EAM (force field) run on trigonal Pt₃Ag₂Cu (P3̄m1) finished: elastic constant C44 = 41.13 GPa, VRH Poisson's ratio = 0.367, polycrystalline longitudinal elastic wave velocity v_l = 3.942 km/s, shear sound speed (polycrystalline) = 1.808 km/s, Debye temperature from elastic constants = 248.3 K
PET-OMat-S (machine-learned potential) run on rhombohedral Zn₃InAlSeS₅ (R3) finished: elastic constant C44 = 17.51 GPa, highest Gamma-point phonon wavenumber of the calculated cell = 419.0 1/cm, E_mix (ref. Zn₃InAlSe₆ and Zn₃InAlS₆, both R3) = 1.674 meV per atom, VRH Poisson's ratio = 0.306, polycrystalline longitudinal elastic wave velocity v_l = 4.236 km/s, shear sound speed (polycrystalline) = 2.239 km/s